baddeleyite-type HfO2, vanadium on the hafnium site, charge +2, spin 1/2, about C1 symmetry, nucleus: O with 3 Hf at 2.05 to 2.14 Å, 2.55 Å from the atom with the most spin
functional: PBEsol on HSE06 geometries
remark: a lower, rearranged state exists
¹⁷O hyperfine coupling (Axx + Ayy + Azz)/3: -12.3 MHz
anisotropic ¹⁷O hyperfine coupling constant b (A∥ = a + 2b): -24.7 MHz
¹⁷O CQ: -1.90 MHz
Voronoi atomic spin population ρ: 0.159 electrons